Formula, Space group, Case, Theory, Calculated band gap [eV]
ZnC₄H₄SeS₃, P1, under an applied pressure of 2 GPa, HSE06 hybrid DFT, 2.86